Crystal & Space group & observed & Functional & Remark & ΔH_f [eV per atom] \\
\hline
C₈H₉N₃O₂S₂ & P1̄ & - & BEEF-vdW & - & -0.2 \\
CdHgZn2Te4 & Pm & - & r²SCAN & - & -0.4 \\
Al3 Ni3 Ru1 Ti1 & Amm2 & - & OFR2 & doubtful: it includes the strain energy of another functional's geometry & -0.6 \\
Bi1 Co1 Cu1 & F4̄3m & - & RPA@PBEsol & doubtful: it includes the strain energy of another functional's geometry & 0.5 \\
Hf1 Si1 & Fm3̄m & Hf1 Si1 (Pnma): formation enthalpy -0.737 eV/atom (298 K) & RPA@r2SCAN & - & -0.5 \\
B1 Mg2 Pd6 & Fm3̄m & - & rVV10 & doubtful: it includes the strain energy of another functional's geometry & -0.5 \\
Ga3 O12 Sc3 W1 & R3 & - & r²SCAN & - & -2.8 \\
AgIn4 & R-3m & - & optB88-vdW & doubtful: it includes the strain energy of another functional's geometry & 0.0 \\
FeRuPt4Ni4 & P4mm & - & HSE06 & - & -0.2 \\
C2H9N4O4P & Cc & - & LDA & doubtful: it includes the strain energy of another functional's geometry & -1.0 \\
Ge2 Zr1 & P6/mmm & - & PET-OMAD-S (machine-learned potential) & - & -0.2 \\
ordered Sn₀.₄Ge₀.₆Se & R3̄m & - & r²SCAN & - & -0.2 \\
Sb4SiSe8 & F-43m & - & SevenNet-0 (machine-learned potential) & - & -0.3 \\
Ge2 Hf1 Pt4 Si2 Zr2 & Immm & - & r²SCAN & - & -1.0 \\
Ca1 Se2 Y1 & P4/mmm & - & AM05 & - & -2.0 \\
Cd1 Ni2 & Pnma & - & GGA-PBEsol & - & 0.1 \\